With r2SCAN+rVV10, we obtain for nickel diantimonide (110) [Pnnm] on zinc aluminate (110) [Fd-3m] a shortest interatomic distance across the interface of 2.07 Å and an interfacial dipole shift of -0.28 eV.
Calculations on cadmium telluride (100) [F-43m] on yttrium pyrogermanate (001) [P4₃2₁2] with r2SCAN+rVV10 yield a shortest interatomic distance across the interface of 2.19 Å.
With r2SCAN+rVV10, we obtain for indium arsenide (110) [F-43m] on chromium disilicide (10-10) [P6₂22] a shortest interatomic distance across the interface of 2.49 Å.
With r2SCAN+rVV10, we obtain for terbium(10-10) [P6₃/mmc] on InGaP₂(001) [P-4m2] [zincblende (100)] a shortest interatomic distance across the interface of 2.69 Å and an interfacial dipole shift of -1.17 eV.